At the DFT-PBEsol level, substitutional Ca on the Y site (Ca_Y) in YScO₄ (yttrium scandium oxide) [No. 8] (1 in every 4 substituted) shows a lattice constant a of 6.620 Å, a lattice constant b of 3.521 Å, a lattice constant c of 6.011 Å, a mean distance from the doped site to its 7 nearest neighbours of 2.339 Å and a change in volume per atom of 0.785 %.